Calculated properties

Zr3SiN [Cmcm], (100) surface, 3.4 Å film; PBEsol; specific surface energy 2.11 J/m²
Hf3NbCN2(010) [Imm2], 11.3 Å film; PET-MAD-S 1.6 (machine-learned potential); specific surface energy 1.79 J/m²
MgSnCoF6(11-20) [P312], 8.0 Å film; r²SCAN; specific surface energy 0.44 J/m²
TaNbPd(100) [P4/nmm], 8.2 Å film; PBEsol; specific surface energy 2.74 J/m²